DFT results

- a-In–Ga–Zn–O with cation ratio In:Ga:Zn = 1:3:6, O atom (bonded to 1 Ga and 3 Zn; 2.77 Å from the defect) at an O vacancy holding two H (charge 0; as two H on metals; the missing O was bonded to 2 Ga and 1 Zn; nearest metals Ga at 1.8 Å, Ga at 1.9 Å, Zn at 2.5 Å, Ga at 2.6 Å and Zn at 3.2 Å): r²SCAN (remark: not checked against measurements; a learned potential made the glass; with the core hole its sign may differ) initial-state O 1s binding-energy shift (relative to its element's mean in the defect-free film) 0.58 eV, initial-state O 1s binding-energy shift (relative to the same atom without the defect) 0.19 eV
- a-GaZnO (Ga:Zn = 1:1), O atom (neighbours Ga at 1.75 Å (which has 3 O), Zn at 1.89 Å (4 O), Zn at 1.91 Å (4 O); 3.47 Å from the defect) at an O vacancy (charge +2; the missing O was bonded to 2 Ga and 1 Zn; nearest metals Zn at 2.0 Å, Ga at 2.2 Å, Ga at 2.9 Å, Zn at 3.3 Å and Ga at 3.5 Å): r²SCAN (remark: not checked against measurements; a learned potential made the glass; without the cell's charged background, about 0.2 eV higher per unit of positive charge; with the core hole its sign may differ) initial-state O 1s binding-energy shift (relative to its element's mean in the defect-free film) 0.85 eV, initial-state O 1s binding-energy shift (relative to the same atom without the defect) 0.93 eV
- a-In–Ga–Zn–O with cation ratio In:Ga:Zn = 2:3:1, O atom (bonded to 2 In and 2 Ga; to 1 In and 2 Ga without the defect; 3.68 Å from the defect) at an O vacancy (charge +2; the missing O was bonded to 2 Ga and 1 Zn; nearest metals Ga at 2.0 Å, Zn at 2.1 Å, Zn at 2.7 Å, Ga at 3.2 Å and Ga at 3.2 Å): r²SCAN (remark: not checked against measurements; a learned potential made the glass; includes a lasting rearrangement of the glass; without the cell's charged background, about 0.2 eV higher per unit of positive charge; with the core hole its sign may differ) initial-state O 1s binding-energy shift (relative to its element's mean in the defect-free film) 0.53 eV, initial-state O 1s binding-energy shift (relative to the same atom without the defect) 0.47 eV
- a-InZnO (In:Zn = 1:2), O atom (bonded to 4 Zn; 2.81 Å from the defect) at an O vacancy (charge 0; the missing O was bonded to 3 In and 2 Zn; nearest metals Zn at 1.6 Å, In at 1.9 Å, In at 2.4 Å, Zn at 2.4 Å and In at 2.7 Å): r²SCAN (remark: not checked against measurements; a learned potential made the glass; includes a lasting rearrangement of the glass; with the core hole its sign may differ) initial-state O 1s binding-energy shift (relative to its element's mean in the defect-free film) 0.21 eV, initial-state O 1s binding-energy shift (relative to the same atom without the defect) 0.03 eV